DFT results

- a-In-Ga-O (cation ratio In:Ga = 3:1), In atom (bonded to 6 O; 3.95 Å from the defect) at an O vacancy (charge 0; the missing O was bonded to 4 In; nearest metals In at 1.7 Å, In at 2.3 Å, In at 2.6 Å, In at 2.7 Å and Ga at 2.9 Å): DFT-r2SCAN (remark: not checked against measurements; a learned potential made the glass; it may ionize in a larger cell; with the core hole its sign may differ) ΔEB(In 1s, initial state) with respect to the pristine-film In average 0.06 eV, initial-state In 1s core-level binding energy shift relative to the same atom in the defect-free structure 0.03 eV
- amorphous In-Ga oxide (In:Ga = 2:1), In atom (bonded to 5 O; 3.74 Å from the defect) (the lower in shift of 2 such) at an O vacancy holding two H (charge 0; as two H on metals; the missing O was bonded to 2 In and 1 Ga; nearest metals Ga at 1.9 Å, In at 2.0 Å, In at 2.1 Å, In at 3.4 Å and In at 3.8 Å): DFT-r2SCAN (remark: not checked against measurements; a learned potential made the glass; the structure isn't a minimum in HSE06; includes a lasting rearrangement of the glass; with the core hole its sign may differ) ΔEB(In 1s, initial state) with respect to the pristine-film In average 0.07 eV, initial-state In 1s core-level binding energy shift relative to the same atom in the defect-free structure 0.06 eV